First-principles data

## Ti3S4SeTe (P3m1)
r²SCAN+D3(BJ) results
E_f: -1.40 eV atom⁻¹

## TaPt5 (P-62m)
r²SCAN-L results
E_f: -0.46 eV atom⁻¹